First-principles data

When the surface reaction SiCl₃CH₂CHCH₂_ads → SiCl₂CH₂CHCH₂_ads + Cl_ads on NiSi(010) terminated by both Ni and Si atoms (axis convention b < a < c) is calculated with r2SCAN+rVV10//rev-vdW-DF2 (remark: not checked against measurements), the reaction energy (each species adsorbed separately) is -1.27 eV.

We ran optB88-vdW//rev-vdW-DF2 on Si₂H₆(ads) → 2 SiH₃(ads) on Rh(111) with 11.9 preadsorbed F atoms per nm² (periodic surface cell of 1.01 square nanometres) (remark: not checked against measurements; an adsorbed state may be short-lived; it may split as it lands) and found that its reaction energy (each species adsorbed separately) is -0.11 eV.

When the reaction O-Zr(NMe2)3* + O → O-Zr(NMe2)2(NMeCH2)* + OH (hydrogen abstraction by a radical; following O-H* + Zr(NMe2)4 → O-Zr(NMe2)3* + HNMe2; the grafted Zr is bonded to two O of the surface) on hydroxylated monoclinic ZrO₂ (1̄11) with a bridging OH density of 4.5 nm⁻² (computational cell spanning 1.33 nm^2) is calculated with HSE06-D3(BJ)//r2SCAN+rVV10 (remark: not checked against measurements), the reaction energy (from the separated reactants to the separated products) is -0.67 eV.

We ran rev-vdW-DF2 on r2SCAN+rVV10 geometries on the reaction Si-F + H2S → Si-SH + HF of one molecule with one Si-F bond in fluorosilicate glass (SiOF) with 7% F (modelled as Si36F8O68) (at one 1.58 Å bond picked as typical, with the attacked Si bonded to F at 1.58, O at 1.60, O at 1.60 and O at 1.62 Å, and the leaving F to 1 Si) (remark: the same calculation in r2SCAN+rVV10 missed its lab check on reaction energies; the glass is a bond-switching model) and found that its reaction energy (from the free gas and the empty glass, with the by-product removed to the gas, negative if favourable) is 0.91 eV.

When the reaction PHC(CH3)3* → PH2* + CH2C(CH3)2(g) (β-hydride elimination; the group's β H atom goes to the P atom that bore the alkyl) at the two atoms of one dimer (Ge-PHC(CH3)3 and Ge-H) on H/Ge(001)-(2×1), H-covered everywhere but the reaction site (2.56 nm² simulation cell) is calculated with RPBE//r2SCAN+rVV10 (remark: not checked against measurements), the reaction energy (to the separated products) is 0.26 eV, the reaction energy (to the adsorbed products, before desorption) is 0.51 eV and the desorption energy of the gaseous product is -0.24 eV.

We ran rev-vdW-DF2 on the reaction Al(N(CH3)2)Cl* → AlCl* + N(CH3)2* on Al-terminated D023-ZrAl3(110) (remark: this method puts whole depositions too far uphill) and found that its reaction energy (each species adsorbed separately) is 0.17 eV.

When the reaction Ni(CH3CH(CH3)NC(CH3)NC(CH3)CH3)(iPr-amd)* → Ni(iPr-amd)* + CH3CH(CH3)NC(CH3)NC(CH3)CH3* on Al-terminated Ni2Al3(10-11) (iPr-amd: N,N'-diisopropylacetamidinate) is calculated with optB88-vdW//rev-vdW-DF2 (remark: this method puts whole depositions too far uphill), the reaction energy (each species adsorbed separately) is -1.29 eV.

When the ligand transfer F* + GeCl4 → Cl* + GeFCl3, which hands Cl to a top Ga atom (originally bonded to 5 F) on GaF₃(011̄2), fivefold site (in-plane supercell area: 2.01 nm2) is calculated with ωB97M-V//r2SCAN+rVV10 (remark: not checked against measurements; the ligand ends on another atom), the reaction energy (from the separated reactants to the separated products) is -0.16 eV and the desorption energy of the gaseous product is 0.64 eV.

We ran rev-vdW-DF2 on r2SCAN+rVV10 geometries on the reaction Si-O + CH3OH → Si-OCH3 + H-O of one molecule with one Si-O bond in porous OSG low-k dielectric (SiCOH) with Si:CH3 = 3:2 (represented by Si₂₇C₁₈O₄₅H₅₄) (attack at the Si of one SiO3C1 unit, 1.62 Å bond taken as typical, leaving O shared by 2 Si with a bridging angle of 150°) (remark: the same calculation in r2SCAN+rVV10 missed its lab check on reaction energies; the glass is a bond-switching model) and found that its reaction energy (from the free gas and the empty glass, negative if favourable) is 0.17 eV.

We ran RPBE//rev-vdW-DF2 on the reaction Hf(N(CH3)2)3(Cp)* + H* → Hf(N(CH3)2)3* + CpH* on Hf/N-terminated HfN(100) (remark: this method puts whole depositions too far uphill) and found that its reaction energy (each species adsorbed separately) is -0.81 eV.

When oxygen-assisted abstraction N₂H₄* + O* → NH₂NH* + OH* on Ru(101̄5) precovered with 8.9 O per nm² (periodic surface cell of 1.35 square nanometres) is calculated with rev-vdW-DF2 (remark: not checked against measurements; the layer rearranges into a higher form than its reference, and a lower one may exist; the search may have missed a lower arrangement of the layer), the reaction energy (each species adsorbed separately) is -0.03 eV.

When the reaction O-H* + NbF5 → O-NbF4* + HF (first ligand exchange) on (0001) surface of α-Al₂O₃, hydroxylated with 15.3 bridging OH per nm² (computational cell spanning 1.37 nm^2) is calculated with RPBE//r2SCAN+rVV10 (remark: not checked against measurements), the reaction energy (from the separated reactants to the separated products) is -0.23 eV, the reaction energy (from the separated reactants to the adsorbed products, before desorption) is -0.57 eV and the desorption energy of the gaseous product is 0.34 eV.

When the reaction Si-O + NH3 → Si-NH2 + H-O of one molecule with one Si-O bond in amorphous Si₄₄O₆₆ cell representing SiOₓ at x = 1.5 (representative scissile bond of 1.61 Å, attacked Si center 4-fold coordinated by O, departing O 2-fold by Si with a bond angle of 165°) is calculated with r2SCAN+rVV10 (remark: this method missed its lab check on reaction energies; the glass is a bond-switching model; other bonds change too), the reaction energy (from the free gas and the empty glass, negative if favourable) is 1.27 eV.

We ran rev-vdW-DF2//r2SCAN+rVV10 on the reaction AsH2* → AsH* + H* (decomposition of an adsorbed fragment; the group's H moves to a surface As atom that is three or more bonds from its site) at two bonded surface atoms (In-AsH2 and As-H) on InAs (110) surface, otherwise clean (1.57 nm² simulation cell) (remark: not checked against measurements; the surface rearranged as it relaxed) and found that its reaction energy is 0.79 eV and its reaction energy (to the product, at the best site found) is 1.21 eV.

When the reaction Si3H8* → SiH3SiH2SiH2* + H* on Si-terminated Mo3Si(110) precovered with 3.7 N(CH3)2 per nm² (1.35 nm² cell) is calculated with r2SCAN+rVV10//rev-vdW-DF2 (remark: not checked against measurements; the layer rearranges into a higher form than its reference, and a lower one may exist; an adsorbate has partly split; the search may have missed a lower arrangement of the layer), the reaction energy (each species adsorbed separately) is -0.36 eV.

We ran optB88-vdW//rev-vdW-DF2 on the reaction SiF* → F* + Si* on Si-terminated ZrSi2(021) (axes c < a < b) (remark: not checked against measurements) and found that its reaction energy (each species adsorbed separately) is -0.04 eV.